crystal & symmetry & method & remark & ΔEf [eV per atom] & lab value \\
\hline
Al2NiCo & Cmmm, #65 & PBE & - & -0.56 & - \\
ZrVTi2Ge2Si6 & C2 & r2SCAN & - & -0.43 & - \\
ordered Sb0.5P1.5Ga & I-4m2, #119 & SevenNet-0 (machine-learned potential) & - & -0.19 & - \\
SnCuO2 & P4mm, #99 & PBE+D3(BJ) & - & -0.76 & - \\
zirconium orthogermanate & P21/m, #11 & PBEsol & - & -2.57 & - \\
MoV2TaS6 & R3, #146 & MS2 & not the ground state; doubtful: it includes the strain energy of another functional's geometry & -0.94 & - \\
BiFeCaPbO6 & F-43m, #216 & PBE & - & -1.33 & - \\
ZnCuZr6 & Pm-3, #200 & PBEsol & - & -0.09 & - \\
Cd3PSb & Pmm2 & PET-MAD-S 1.6 (machine-learned potential) & - & -0.03 & - \\
rutile manganese(IV) oxide & - & PBEsol & not the ground state & -1.64 & formation enthalpy = -520 kJ/mol (pyrolusite, 298 K) \\
vanadyl molybdate & I4mm, #107 & PBE & doubtful & -1.98 & - \\
low-temperature Ti3Na2Cl8 & - & r2SCAN & - & -1.83 & - \\